When N on Si's site with added H near the interface of nitrided SiO2 on Si(001) (Si side of interface 1, d = 7.6 Å) is calculated with r2SCAN meta-GGA (remark: one site in one model; one charge is only metastable; the passivant doesn't stay bonded at the defect; the same calculation in HSE06 missed its lab check), the trap energy ET − EV for the +1/0 transition, referenced to the Si valence band is -0.57 eV.